Computed values

formula, symmetry, system, theory, result
Cu1 Ge1 Hf1 Si1, P4/nmm, -, HSE06 hybrid DFT, electronic density of states near the Fermi level (within about 0.4 eV) 0.255 states/eV per atom
Mg1 S7 Te1 Zn7, P1, "antimony-on-zinc substitution (SbZn) (site 3 of 7), 1 in 14", PET-OMAD-S (machine-learned potential), substitutional energy 2.52 eV